At the DFT (PBE) level, La3Rh3SnSb2 (Amm2) shows a ΔE<sub>f</sub> of -0.92 eV/atom. According to DFT-LDA, a sheet of Sb2S3 (Pnma) (1 layer) (remark: doubtful: it includes the strain energy of another functional's geometry) has a ΔE<sub>f</sub> of -0.26 eV/atom. According to MACE-MPA-0+D3(BJ) (machine-learned potential), HfZr<sub>2</sub>TiS<sub>4</sub>O<sub>4</sub> (C2) has a ΔE<sub>f</sub> of -2.31 eV/atom. According to MACE-MPA-0 (machine-learned potential), Nb<sub>2</sub>AlGa<sub>5</sub> (Cmmm) has a ΔE<sub>f</sub> of -0.33 eV/atom. At the PET-OMAD-S (machine-learned potential) level, Zr8C3N5 (Cmm2) shows a ΔE<sub>f</sub> of -1.64 eV/atom. At the SevenNet-0 (machine-learned potential) level, CdSiP<sub>2</sub> (R3m) shows a ΔE<sub>f</sub> of -0.06 eV/atom. In the lab, CdSiP2 (I-42d) shows a formation enthalpy of -108.8 kJ/mol. According to PET-OMAD-S+D3(BJ) (machine-learned potential), Hf<sub>2</sub>SnS<sub>6</sub> (C2/m) has a ΔE<sub>f</sub> of -1.31 eV/atom. According to r2SCAN meta-GGA, Ga<sub>5</sub>AlN<sub>6</sub> (P31m) (remark: doubtful: it includes the strain energy of another functional's geometry) has a ΔE<sub>f</sub> of -0.81 eV/atom.